Simulation summary

## molybdenum monophosphide (No. 187), tantalum impurity atoms dissolved, Δμi ≤ 0 and vacancy E_f ≥ 0 as the only bounds on the rich limits, no limits from other compounds
RPBE on r²SCAN geometries results
remark: not checked against measurements
activation energy for interstitial diffusion at equilibrium under Mo-rich conditions, referenced to the most stable site: 8.25 eV
activation energy for interstitial diffusion at equilibrium under P-rich conditions, referenced to the most stable site: 9.50 eV

## TaSi2 (P6222), dissolved Re, rich limits set by the pure elements or spontaneous vacancies, ignoring other compounds
RPBE on r²SCAN geometries results
remark: not checked against measurements
activation energy for interstitial diffusion at equilibrium under Ta-rich conditions, referenced to the most stable site: 4.81 eV
activation energy for interstitial diffusion at equilibrium under Si-rich conditions, referenced to the most stable site: 6.14 eV

## Ni2Si (Pnma), dissolved Os, rich limits set by the pure elements or spontaneous vacancies, ignoring other compounds
RPBE on r²SCAN geometries results
remark: not checked against measurements
activation energy for interstitial diffusion at equilibrium under Ni-rich conditions, referenced to the most stable site: 4.45 eV
activation energy for interstitial diffusion at equilibrium under Si-rich conditions, referenced to the most stable site: 5.22 eV

## vanadium(III) nitride (No. 187), niobium impurity atoms dissolved, Δμi ≤ 0 and vacancy E_f ≥ 0 as the only bounds on the rich limits, no limits from other compounds
PBEsol on r²SCAN geometries results
remark: not checked against measurements
activation energy for interstitial diffusion at equilibrium under V-rich conditions, referenced to the most stable site: 12.35 eV
activation energy for interstitial diffusion at equilibrium under N-rich conditions, referenced to the most stable site: 15.10 eV

## tungsten hemicarbide (No. 162), indium impurity atoms dissolved, Δμi ≤ 0 and vacancy E_f ≥ 0 as the only bounds on the rich limits, no limits from other compounds
r2SCAN meta-GGA results
remark: not checked against measurements
activation energy for interstitial diffusion at equilibrium under W-rich conditions, referenced to the most stable site: 6.20 eV
activation energy for interstitial diffusion at equilibrium under C-rich conditions, referenced to the most stable site: 6.24 eV

## Ta4N5 (No. 87), germanium impurity atoms dissolved, Δμi ≤ 0 and vacancy E_f ≥ 0 as the only bounds on the rich limits, no limits from other compounds
optB86b-vdW on r²SCAN geometries results
remark: not checked against measurements; this route is in doubt
activation energy for interstitial diffusion at equilibrium under Ta-rich conditions, referenced to the most stable site: 4.99 eV
activation energy for interstitial diffusion at equilibrium under N-rich conditions, referenced to the most stable site: 6.10 eV

## niobium(III) nitride (No. 187), iridium impurity atoms dissolved, Δμi ≤ 0 and vacancy E_f ≥ 0 as the only bounds on the rich limits, no limits from other compounds
PBEsol on r²SCAN geometries results
remark: not checked against measurements
activation energy for interstitial diffusion at equilibrium under Nb-rich conditions, referenced to the most stable site: 8.65 eV
activation energy for interstitial diffusion at equilibrium under N-rich conditions, referenced to the most stable site: 11.32 eV

## titanium disilicide (No. 63), cobalt impurity atoms dissolved, Δμi ≤ 0 and vacancy E_f ≥ 0 as the only bounds on the rich limits, no limits from other compounds
optB86b-vdW on r²SCAN geometries results
remark: not checked against measurements
activation energy for interstitial diffusion at equilibrium under Ti-rich conditions, referenced to the most stable site: 4.15 eV
activation energy for interstitial diffusion at equilibrium under Si-rich conditions, referenced to the most stable site: 3.47 eV